formula, symmetry, case, functional, remark, result
monoclinic InGaZnO4 (IGZO), P2/m, "vacancy–H complex (v_Ga–H_i), ordered cation arrangement, net magnetization 0 μB (q = 0), 1 μB (q = -1), local-minimum rather than ground-state structure for q = 0", HSE06, one charge is never the lowest (negative U); a lower electronic state was found; one charge would lose its carrier to a band; such values missed their lab check, "lattice relaxation energy in charge state 0, starting from the relaxed structure of charge state -1 0.68 eV; SHR in charge state 0, from the geometry of charge state -1 21; effective phonon frequency ħΩ for charge state 0 in the 0/-1 configuration coordinate diagram 24 meV; lattice relaxation energy in charge state -1, starting from the relaxed structure of charge state 0 0.64 eV; SHR in charge state -1, from the geometry of charge state 0 20; effective phonon frequency ħΩ for charge state -1 in the 0/-1 configuration coordinate diagram 24 meV"
gas-phase ion-pair formation e⁻ + ZnMe(NHMe) → ZnMe⁻ + NHMe⁺ (rearranged) + e⁻, -, -, PBE0-D3(BJ)//ωB97X-D3(BJ), not checked against measurements, thermochemical onset at 0 K 8.43 eV
Br⁻ + CBrI2⁺ ion-pair channel of gas-phase CBr2I2 under electron impact, -, -, CCSD(T)//ωB97X-D3(BJ), not checked against measurements, thermochemical onset at 0 K 6.49 eV
"HfO2:Ti (Pca2₁, Ti on 6.25% of cation sites)", -, "(001) film, equibiaxial strain +1%, one SQS realization, cell contents Hf30Ti2O64", r2SCAN+rVV10, -, V per cation 33.31 Å³; avg. polar displacement of anions vs. ideal fluorite lattice sites 0.269 Å; mean biaxial stress (tension positive) 4.3 GPa
amorphous Si3N4 with 4.3 NH2 and 4.3 NH per nm², -, "reaction [C2H3O2]* + Hf(NEtMe)4 → NEtMe* + [C2H3O2]Hf(NEtMe)3 (Hf(NEtMe)4 = tetrakis(ethylmethylamido)hafnium) at a full inhibitor layer of acetic acid (bound by AcOH + NH2* → C2H3O2* + NH3; 4.3 per nm²), 1.16 nm² cell, gas at 10 Pa", transition-state theory on ωB97M-V//r2SCAN+rVV10, "not checked against measurements; crowded by its periodic images; from a constrained structure, not a true saddle; its edge-sharing tetrahedra may be unusually reactive; one patch of a glass that a learned potential made; the slab has a lower form; with estimated vibrations", "log10 of the net rate per site in s⁻¹ at 150 °C, ignoring competing reactions -24.1; log10 of the net rate per site in s⁻¹ at 250 °C, ignoring competing reactions -20.8; log10 of the net rate per site in s⁻¹ at 350 °C, ignoring competing reactions -18.5"
"bare Si(100), with buckled dimers (p(2×2))", -, "Cl atom (bonded to Si of the surface; one of 2 alike) of reacted WOCl4 (split into Cl2OW (on Si) and 2 × Cl (on Si)), coverage 0.85 per nm²", r2SCAN on r2SCAN+rVV10 geometries, other products may be lower, "ground-state Bader charge of Cl -0.75 e; Bader atomic charge q(Cl) in the core-hole final state, hole charge counted -0.03 e; gain in QTAIM electron population of the adsorbate due to the core hole (exaggerates the charge transfer) 0.18; range of initial-state Cl 2p3/2 core-level shifts among like atoms (max − min) 0.18 eV"
interstitial O2 molecule in a-GaZnO with Ga:Zn = 5:1, -, "next to a cavity, relaxed structure at charge 0: triplet O2 bound to Zn through one O at 2.46 Å, second O not metal-bound", HSE06 (relaxed in HSE06), "a learned potential made the glass; not checked against measurements, and a related check on crystals missed; one site in one model", correlation energy U 0.14 eV
wurtzite AlN:Sc with 16.7% cation substitution and Sc columns running along the c axis, -, "Al40Sc8N48 supercell, zero stress, monodomain", HSE06, -, "piezoelectric modulus e33 2.03 C m⁻²; piezoelectric modulus e31 -0.69 C m⁻²; piezoelectric modulus e15 -0.29 C m⁻²; e31,eff of a substrate-clamped thin film -1.53 C m⁻²"
amorphous Al2O3 with 7.2 OH groups/nm², -, "surface O atom (bonded to H and 2 Al, and to Mg of the adsorbate; donating an H bond to O; 1.3 Å below the adsorbate-free surface's top heavy atom) beside intact adsorbed MgCp2, at a coverage of 0.90/nm²", r2SCAN ΔSCF on r2SCAN+rVV10 geometries, "its lab check passed, but had no case like this; one small patch, and a learned potential made the glass; the surface is metastable, as it has a lower form; partly dissociated, with a bond stretched by over 18%; a bond of the surface opens", O 1s XPS peak position on a binding-energy scale zeroed at the adsorbate-free surface's vacuum level and calibrated with one measured line 537.36 eV; XPS chemical shift of O 1s from the substrate component 1.33 eV; initial-state contribution to the O 1s core-level shift relative to the substrate peak 0.94 eV; O 1s core-level shift from the substrate line (final-state part only) 0.39 eV
BH⁺ + I + 2e⁻ channel in electron ionization of gaseous BHI, -, -, B2GP-PLYP-D3(BJ)//ωB97X-D3(BJ), not checked against measurements, thermochemical onset at 0 K 12.41 eV
"the aqueous conversion of [Ce(C3H3O4)(H2O)7]²⁺ (capped square antiprismatic, doublet, ligand bound by 2 carboxyl O, protonated at carboxyl O) to [Ce(C3H3O4)(H2O)7]²⁺ (square antiprismatic, doublet, ligand bound by 1 carboxyl O, protonated at carboxyl O)", -, "ligand, in any protonation state: malonate", PBE0-D3(BJ)/SMD//B3LYP-D4 with no outer waters, not checked against measurements, standard free energy change ΔG° at 25 °C -1.5 kJ mol⁻¹
CCC* → C2* + C* step on the tetragonal WSi2(112) surface with Si termination, -, -, rev-vdW-DF2, -, "C···C distance in the TS, breaking bond 2.17 Å; modulus of the imaginary harmonic frequency of the transition structure on a rigid slab 336 cm⁻¹; q_Bader(ads) at the TS -3.53 e; ZPE correction to Ea,fwd -0.08 eV"
the gas-phase dissociative ionization e⁻ + RhCp(CO)(PMe3) → RhCp(PMe3) + CO⁺ + 2 e⁻, -, -, B2GP-PLYP-D3(BJ)//ωB97X-D3(BJ), not checked against measurements; a ground state's spin is unsure, thermochemical onset at 0 K 17.07 eV
decomposition of surface-bound SiH2F2 to surface-bound SiHF2 and hydrogen adatom on Ir(211), -, -, harmonic transition-state theory on r2SCAN+rVV10//rev-vdW-DF2, the same calculation in rev-vdW-DF2 missed its lab check on barriers; it probably has a faster way to split; the saddle is mainly another motion than the bond's breaking, "decadic logarithm of the forward rate coefficient in s⁻¹ at 200 °C 11.7; decadic logarithm of the forward rate coefficient in s⁻¹ at 300 °C 11.8; decadic logarithm of the forward rate coefficient in s⁻¹ at 400 °C 11.9; log10 of the site-normalized backward rate constant in s⁻¹ at unit coverages, 300 °C -6.1; log10 of the reactive sticking probability at 300 °C -0.2"
hexagonal Ta2AlC, P63/mmc, "Co diffusing by the vacancy mechanism, on the Al sublattice, in a pair with one Al vacancy", optB86b-vdW on r2SCAN geometries, not checked against measurements; a lower path may be missing; activation energies built on it missed their lab check, "migration energy in the (001) plane 0.68 eV; maximum saddle-point energy of the dopant-moving jumps, with the lowest dopant–vacancy pair as zero 0.68 eV"
reaction SiF3Cl(g) + e⁻ → SiF3(g) + Cl⁻(g), -, -, B2GP-PLYP-D3(BJ)//ωB97X-D3(BJ), not checked against measurements, thermochemical onset at 0 K 1.43 eV
zinc blende indium arsenide, -, "substitutional Ge impurity at the As site, charge state -1, free-carrier scattering neglected, defect concentration 1 × 10²⁰ cm⁻³", PBEsol (partly with r2SCAN force constants) + T-matrix and Boltzmann transport, the same calculation in r2SCAN missed its lab check on dopants that give free carriers; the defect's scattering is probably a little low; the change in the bonds probably reaches beyond the atoms calculated; the host's gap nearly or wholly closes in this functional, κL reduction at 300 K 12 %; increase in thermal resistivity at 300 K 6.6 m K/kW
Pca2_1 HfO2:Si with 3.12% Si on the cation sublattice and 3.12% uncompensated O vacancies on the O sublattice, -, "stress-free, one Hf31SiO62 SQS, homogeneous ferroelectric reversal along the tetragonal-mediated path", HSE06 on r2SCAN+rVV10 geometries, not checked against measurements; the tetragonal structure is distorted, "energy barrier to polarisation reversal, ΔEb 53.7 meV per formula unit"
interstitial F in amorphous In-Ga-Zn oxide (In:Ga:Zn = 10:1:1), -, "Fermi level at the conduction band minimum, against ½F2", HSE06 (relaxed in HSE06), a learned potential made the glass; not checked against measurements, "std. dev. of formation energy over sites, q = -1 0.32 eV"
gaseous In(C5Me5)Me, -, name: methyl(pentamethylcyclopentadienyl)indium, ωB97M-V//ωB97X-D3(BJ), not checked against measurements, vertical IP 6.05 eV; first adiabatic ionization energy 5.37 eV; EA_vert 0.96 eV
Ru(0001) with 6.0 Cl/nm² on the terrace, -, "etch step *RuO + *Cl → RuOCl(g) (the Ru is an adatom, and takes Cl from the terrace), cell area 1.01 nm²", rev-vdW-DF2//r2SCAN+rVV10, not checked against measurements; other bonds change too; the product is barely a minimum, backward barrier from the adsorbed product state 0.01 eV
polar orthorhombic (Pca21) ZrO2 with Ge on 6.25% of the cation sites, -, "(111) film at -1% biaxial strain, one quasi-random Zr30Ge2O64 cell, uniform polarization reversal with the polar and spacer layers swapping roles", r2SCAN, not checked against measurements, "energy barrier to polarisation reversal, ΔEb 12.6 meV per formula unit; ΔE between final and initial polarization states, E_final − E_initial, with dopants kept on their original sites 0.0 meV per formula unit; Ps along c (ΔP/2) 42.3 μC/cm2"
clean (0001) surface of cobalt, -, "reaction Hf(NMe2)4 → C8H23HfN4* + H* (by C-H scission; Hf(NMe2)4 = tetrakis(dimethylamido)hafnium) at a full inhibitor layer of 3-hexyne (bound by hexyne → C6H9* + ½ H2; 3.4 per nm²), less one molecule per cell,, 1.47 nm² supercell, gas pressure 10 Pa", transition-state theory on optB88-vdW//r2SCAN+rVV10, not checked against measurements; with estimated vibrations, Arrhenius activation energy of the reaction from the adsorbed state at 250 °C 0.96 eV; log10 of the rate constant from the adsorbed state in s⁻¹ at 250 °C 0.6; log10(k_−1/s⁻¹) for the reverse step at 250 °C 8.7; decadic logarithm of the reaction probability per incident molecule at 250 °C -9.5
isolated neutral H–Fe atom pair, -, "lowest-lying state found, classical elastic scattering, repulsive part of the interaction, vs. relative kinetic energy", scalar-relativistic r2SCAN, not checked against measurements, MTCS at 100 eV 0.746 Å²; MTCS at 300 eV 0.348 Å²; MTCS at 1000 eV 0.121 Å²; MTCS at 3000 eV 0.0347 Å²
diamond-cubic germanium, Fd-3m, "Al–P complex (Al_Ge–P_Ge), at the measured lattice, charge 0, atom: Al with 1 P at 2.41 Å and 3 Ge at 2.45 to 2.46 Å, part of the defect", PBEsol ΔSCF on r2SCAN geometries, "such values missed their lab check, which had only other elements; one k-point can split like atoms by about 0.3 eV", Al 2p core-level shift with respect to Al_Ge in the -1 charge state 0.61 eV
pristine (111) facet of Cu, -, "ordered monolayer of the alcohol C8H18O (R-OH → RO* + ½ H2, R = octyl)", BEEF-vdW on rev-vdW-DF2 geometries, "not checked against measurements; a small difference, which magnifies errors", reaction energy per additional molecule as coverage goes from 3.64 to 4.55 nm⁻² (negative if favourable) 0.2 eV; reaction energy per additional molecule as coverage goes from 4.55 to 5.21 nm⁻² (negative if favourable) -0.1 eV
hexagonal gallium nitride, -, "substitutional Sb impurity at the N site, net magnetization 2 μB (q = +2), 1 μB (q = +1)", r2SCAN, "the spin is unsure; such barriers missed their lab check, and real ones can be far lower", "non-radiative electron-capture barrier by Marcus theory, starting from charge state +2 2.05 eV; Eb,p (classical, CC diagram, q = +1 before capture) 0.04 eV; Marcus barrier for valence-band hole capture by the +1 charge state 0.04 eV"
"AlN(0001), with NH2 on three in four of the top Al atoms and NH3 on the rest", -, "tetrakis(dimethylamido)hafnium adsorbed, 1.00 nm² cell", ωB97M-V//r2SCAN+rVV10, not checked against measurements; the polar slab has an unscreened field, non-dissociative adsorption energy (negative if bound) -0.89 eV
isolated neutral Ga–Pd atom pair, -, lowest-energy spin-unrestricted solution found, scalar-relativistic MP2, unlike r2SCAN's, Nα − Nβ at R = 1 Å 1
clean GaN(0001)-2×2 with Ga adatoms, -, "neutral Sc atom on Ga's site, 1.05 nm² cell", RPBE//r2SCAN+rVV10, r2SCAN+rVV10 missed its lab check, segregation energy from the fifth atomic layer to an adatom's place (negative if favourable) 2.55 eV; segregation energy from the fifth atomic layer to the top atomic layer (a site that bears an adatom) (negative if favourable) 0.25 eV; segregation energy from the fifth atomic layer to the top atomic layer (a threefold site) (negative if favourable) -0.67 eV; energy of segregation to atomic layer 3 from atomic layer 5 (negative values favor segregation) -0.07 eV
OH-terminated β-Ga2O3(010) with 5.8 terminal and 5.8 bridging hydroxyls per nm², -, "surface Ga atom (bonded to 4 O, and to N of the adsorbate; 1.8 Å below the adsorbate-free surface's top heavy atom) beside the adsorbed product of the step OH* + aniline → NHPh* + H2O, at a coverage of 0.73/nm²", HSE06 ΔSCF on r2SCAN+rVV10 geometries, "its lab check passed, but had no case like this; the product may have lower forms", XPS chemical shift of Ga 2p3/2 from the substrate component -0.29 eV
one Sb atom on free-standing monolayer 1H-WSe2 with one W vacancy, -, "where it lands from above, in a periodic sheet of 80 atoms", r2SCAN+rVV10, -, "E_HOMO vs. vacuum level on the side with the atom -4.73 eV; absolute LUMO level on the vacuum scale, atom side -4.23 eV"